Computed values

r²SCAN + SOC predicts that orthorhombic Cs2HgTiS4 [Fddd] has a valence spin splitting of 0.00 meV, a valence spin splitting coefficient α of 0.00 eV Å, a conduction spin splitting of 0.00 meV and a conduction spin splitting coefficient α of 0.00 eV Å.
r²SCAN + SOC predicts that triclinic C12H6N4 [P-1] has a valence spin splitting of 0.00 meV, a valence spin splitting coefficient α of 0.00 eV Å, a conduction spin splitting of 0.00 meV and a conduction spin splitting coefficient α of 0.00 eV Å.
r²SCAN + SOC gives monoclinic C10H10Cl2 [P21] a valence spin splitting of 0.00 meV and a conduction spin splitting of 1 meV.
r²SCAN + SOC predicts that orthorhombic La4O4Se2S [Amm2] has a valence spin splitting of 13 meV, a valence spin splitting coefficient α of 0.24 eV Å and a conduction spin splitting of 0.00 meV.
r²SCAN + SOC predicts that Th2H2SeS2 [R-3m] has a valence spin splitting of 0.00 meV, a valence spin splitting coefficient α of 0.00 eV Å, a conduction spin splitting of 0.00 meV and a conduction spin splitting coefficient α of 0.00 eV Å.
r²SCAN + SOC gives monoclinic CsGaCr2O8 [C2/m] a valence spin splitting of 0.00 meV, a valence spin splitting coefficient α of 0.00 eV Å, a conduction spin splitting of 0.00 meV and a conduction spin splitting coefficient α of 0.00 eV Å.
r²SCAN + SOC gives rhombohedral CoAl3O6 [R3] a valence spin splitting of 4 meV and a conduction spin splitting of 1 meV.
r²SCAN + SOC predicts that trigonal N2H4·H2O [P3121] has a valence spin splitting of 0.00 meV and a conduction spin splitting of 0.00 meV.
r²SCAN + SOC predicts that Cs2CuSbBr6 [Fm-3m] has a valence spin splitting of 0.00 meV, a valence spin splitting coefficient α of 0.00 eV Å, a conduction spin splitting of 0.00 meV and a conduction spin splitting coefficient α of 0.00 eV Å.
r²SCAN + SOC gives ZrSe2Cl12 [Fdd2] a valence spin splitting of 0.00 meV, a conduction spin splitting of 22 meV and a conduction spin splitting coefficient α of 0.12 eV Å.
r²SCAN + SOC gives rhombohedral KLaTeS [R3m] a valence spin splitting of 0.00 meV, a conduction spin splitting of 0.00 meV and a conduction spin splitting coefficient α of 0.08 eV Å.
r²SCAN + SOC predicts that FrAu3Se2 [P-3m1] has a valence spin splitting of 0.00 meV, a valence spin splitting coefficient α of 0.00 eV Å, a conduction spin splitting of 0.00 meV and a conduction spin splitting coefficient α of 0.00 eV Å.